Computed values

- lithium yttrium iodide (Li$_3$YI$_6$) in C2: hybrid DFT (HSE06) theoretical smallest direct gap 4.11 eV
- LiCdAlP$_2$ in P$\bar{4}$m2: hybrid DFT (HSE06) theoretical smallest direct gap 1.92 eV